m-HfO₂, S_{O}–Cuᵢ center / DFT-HSE06 (remark: S_O–Cu_i(+7) may not be converged; S_O–Cu_i(+6) may not be converged; the host may rearrange around S_O–Cu_i(+7); a level of S_O–Cu_i may be missing) / transition level above valence band (+7/+6): 0.64 eV / transition level below conduction band (+7/+6): 5.04 eV
GeO₄Sr₂ [Fddd, no. 70], point defect C_{O} / r²SCAN with HSE06 band edges (remark: further charges may be stable) / transition level above valence band (+4/+3): 1.26 eV / transition level below conduction band (+4/+3): 3.97 eV / transition level above valence band (+3/+2): 1.70 eV / transition level below conduction band (+3/+2): 3.54 eV / transition level above valence band (+2/+1): 2.53 eV / transition level below conduction band (+2/+1): 2.70 eV
GaN, Asᵢ diffusion, q = -1 / RPA+ on r²SCAN's orbitals (remark: In r2SCAN a form with the displaced host atom further from the guest, or the host further rearranged, lies up to 0.3 eV below the lowest compact form; this method missed its lab check) / migration barrier (within the (0 0 1) plane): 1.58 eV
AgI₄Sc [P2/m, no. 10] / DFT-HSE06 / calculated layer band gap: 1.90 eV
La₂O₂Te [I4/mmm, no. 139], point defect Zr_{La} / r²SCAN with HSE06 band edges / transition level above valence band (+1/0): 1.82 eV / transition level below conduction band (+1/0): 0.95 eV / transition level above valence band (0/-1): 2.74 eV / transition level below conduction band (0/-1): 0.04 eV
La₄O₁₂Zr₃ [P1, no. 1], point defect Al_{Zr}, site 1a: 0.72 0.41 0.88 / r²SCAN with HSE06 band edges / unpaired electrons (charge +1): 0.00 / unpaired electrons (charge 0): 1 / unpaired electrons (charge -1): 0.00
Y10NiAl3 [P63/mmc], (10-10) surface, ending in half a plane of Y over Y / DFT-r2SCAN / surface energy: 1.12 J/m²
c-BN, C_{B}–S_{N} center / DFT-r2SCAN (remark: C_B–S_N(0) can rearrange into a lower defect; C_B–S_N can rearrange into a lower defect) / transition level above valence band (+1/0): 3.61 eV